Simulation summary

Formula & Method & r(Sn–H) for the bond formed in the first product [Å] & MBO of the newly formed Sn–H bond in product 1 & Hirshfeld stockholder charge on the first product's tin atom [e] & r_Al–Cl (new bond in product 2) [Å] & Second-product Mayer bond order for the newly created Al–Cl bond & Hirshfeld partial charge q(Al) in the second product [e] \\
\hline
bimolecular gas-phase exchange SnHCl + AlH₃ → SnH₂ + AlH₂Cl & ωB97X-D3(BJ) & 1.76 & 0.97 & 0.28 & 2.10 & 1.18 & 0.52 \\